Calculated properties

## AgZnSbO₄ (space group I-4)
Hartree-Fock results
average volume per atom: 18.0 Å³ per atom

## Nb₅W₄Co (space group P4/mmm), (100) in-plane biaxial strain of -1.5%
r2SCAN results
remark: not the ground state; doubtful
density of electronic states g(E) within roughly 0.2 eV on either side of the Fermi level: 0.718 states/eV per atom
elastic strain energy: 9.328 meV atom⁻¹
average in-plane stress (σxx + σyy)/2 (tensile > 0): -5.752 GPa

## Cu₂In₃Bi₂ (space group C2/m)
HSE06 results
calculated band gap Eg: 0.00 eV

## MoVTe4 (space group P-3m1), +2% biaxial strain in the (0001) plane, other dimensions held
PBEsol+DMFT results
largest persistent d-electron local moment in the paramagnet: 0.849 μ_B
max. d-shell μ_inst: 2.034 μ_B
QP mass enhancement: 1.819